First-principles data

With LAK on r²SCAN geometries, we obtain for a Ga atom (bonded to 4 O; 3.24 Å from the defect) at interstitial H (charge -1; as a hydroxyl; nearest metals In at 2.7 Å, In at 2.8 Å, Ga at 3.2 Å, In at 3.5 Å and Zn at 3.5 Å) in a-InGaZnO4 model prepared by cooling at 270 K/ps (remark: such values missed their lab check; a learned potential made the glass; it may ionize in a larger cell; metals trap two of the electrons, and in HSE06 such forms are almost never as stable as charge +1) a quadrupole coupling C_Q of ⁷¹Ga of 7.9 MHz.